Computed values

ordered W0.5Mo0.5Te2 (space group P-6m2), -2.25% biaxial strain in the (0001) plane, other dimensions held | rev-vdW-DF2 | average electron effective mass: 0.40 m0
ordered Mg0.375Zn0.625O (space group Cm), -1.5% uniaxial strain along [100] | PBEsol | average electron effective mass: 0.22 m0
YScGaN3 (space group Cmmm) | PBEsol | average electron effective mass: 0.23 m0
ordered CuIn0.5Al0.5O2 (space group P2/m), -2.4% biaxial strain in the (001) plane | PBE | average electron effective mass: 0.52 m0
ordered Sn0.625Ge0.375O (space group Imm2), +0.75% biaxial strain in the (001) plane | rVV10 | average electron effective mass: 0.31 m0
B12GeC2 (space group Cm), +2.4% uniaxial strain along [001], other dimensions held | PBEsol (remark: doubtful) | average electron effective mass: 0.42 m0
Tl2ZnZrS4 (space group C2/m), +3% biaxial strain in the (001) plane | PBE | average electron effective mass: 0.56 m0
HfSi5C6 (space group P3m1) | PBE | average electron effective mass: 1.23 m0
PbFCl-type BaFI, +0.8% uniaxial strain along [100] | PBEsol+D3(BJ) | average electron effective mass: 0.45 m0
KNbS3 (space group R3m) | SCAN | average electron effective mass: 0.42 m0
ZrWO5 (space group I4mm), at 7.5 GPa | LDA | average electron effective mass: 0.41 m0
ZrSn3Se8 (space group P-3m1) | rVV10 (remark: doubtful: the gap is so narrow that the bands may be inverted) | average electron effective mass: 0.37 m0
AuCu2I3 (space group P3m1), -1.2% uniaxial strain along [11-20] | PBEsol | average electron effective mass: 0.10 m0
GaScO3 (space group R32) | PBEsol | average electron effective mass: 0.44 m0
ordered K0.5Na0.5ZnF3 (space group Fm-3m), -1.5% uniaxial strain along [001] | PBE | average electron effective mass: 0.45 m0
ordered Ba0.5Sr0.5Zr0.5Ti0.5O3 (space group Pmmm), at 2 GPa | PBE | average electron effective mass: 0.62 m0
Fe2TiO5 (space group Cmc21), +1.5% uniaxial strain along [100] | PBE | average electron effective mass: 2.15 m0
Pb2SbTaO6 (space group Amm2) | LDA | average electron effective mass: 0.55 m0
ordered Sn0.5Si0.5HfO4 (space group P2) | PBE | average electron effective mass: 1.65 m0
ordered In0.5Ga0.5Se (space group P3m1), +1.5% uniaxial strain along [11-20] | PBEsol+D3(BJ) (remark: doubtful: the gap is so narrow that the bands may be inverted) | average electron effective mass: 0.05 m0
SnWO5 (space group Cc), -3% uniaxial strain along [010], other dimensions held | TPSS (remark: doubtful) | average electron effective mass: 1.33 m0
RbGaH4 (space group I-4m2), +4.5% shear strain between [001] and [110] | LDA | average electron effective mass: 0.35 m0
BaPbTiSnO6 (space group P4/nmm) | PBE (remark: doubtful) | average electron effective mass: 0.47 m0
ordered Mg1.5Cd0.5Sn0.5Si0.5O4 (space group R3m) | vdW-DF2 | average electron effective mass: 0.27 m0
K3Ta2NbO9 (space group P-3m1) | PBE | average electron effective mass: 0.41 m0
ScAl3O6 (space group Cm) | PW91 (remark: doubtful) | average electron effective mass: 1.00 m0
KBe2BO3F2 (space group R32), at 15 GPa | PBEsol | average electron effective mass: 3.26 m0
Ga3AlAs4 (space group I-42m) | PBEsol+D3 | average electron effective mass: 0.05 m0
La2ScBiO6 (space group Fm-3m) | PBE (remark: doubtful) | average electron effective mass: 1.80 m0
Ga4Al2P5Sb (space group Cm), +0.8% biaxial strain in the (010) plane | PBEsol (remark: doubtful) | average electron effective mass: 0.35 m0
LiAgP2S6 (space group C2), -1.5% biaxial strain in the (010) plane | PBE | average electron effective mass: 1.62 m0
SrLa2HfO6 (space group P21/c), +2.4% shear strain between [001] and [010] | LDA (remark: doubtful) | average electron effective mass: 1.84 m0